HSE gives the CaPt₂GeSi (100) surface in P4/nmm, no. 129 (slab thickness = 6.4 Å) (remark: doubtful: it includes the strain energy of another functional's geometry) a γ_surf of 1.01 J/m^2.